## ScSF (P4/nmm)
PET-MAD-S 1.6 (machine-learned potential) results
formation energy: -3.05 eV/atom

## Ni2Pd2Si (Cmm2), m/n superlattice, m = 2, n = 2
PET-OMat-S (machine-learned potential) results
formation energy: -0.29 eV/atom

## YBiIn2O6 (P-3m1), 1 + 1 superlattice
DFT (PBEsol) results
formation energy: -1.99 eV/atom

## WC-type tantalum(IV) carbide (P-6m2)
HSE06 hybrid DFT results
remark: doubtful: it includes the strain energy of another functional's geometry
formation energy: -0.25 eV/atom
measured: TaC (Fm-3m): formation enthalpy -144.1 kJ/mol (298 K)

## BaSrCaIn2Sb4 (P21/m), 2 + 2 superlattice
MACE-MPA-0 (machine-learned potential) results
formation energy: -0.69 eV/atom

## ordered Hf0.5Ti0.5V2MoN2 (Pmm2), m/n superlattice, m = 1, n = 1
r2SCAN meta-GGA results
formation energy: -0.90 eV/atom

## ordered Hf2CrZn0.5Cd0.5 (Pmmm), m/n superlattice, m = 1, n = 1
TM results
remark: doubtful: it includes the strain energy of another functional's geometry
formation energy: 0.00 eV/atom

## Zr2CuAsP (P3m1), m/n superlattice, m = 2, n = 2
PET-MAD-S 1.6 (machine-learned potential) results
formation energy: -1.08 eV/atom

## Mo2W2Ir2PtAg (Pmm2), m/n superlattice, m = 1, n = 1
SevenNet-0 (machine-learned potential) results
formation energy: -0.15 eV/atom

## WC-type tantalum(III) nitride
r2SCAN meta-GGA results
formation energy: -1.33 eV/atom
measured: TaN (phase not stated): formation enthalpy -252.3 kJ/mol (298 K)

## CaPb2Se3 (Immm)
DFT (PBEsol) results
formation energy: -1.03 eV/atom

## Ta2NiRh (Pmm2), m/n superlattice, m = 1, n = 1
MACE-MPA-0 (machine-learned potential) results
formation energy: -0.31 eV/atom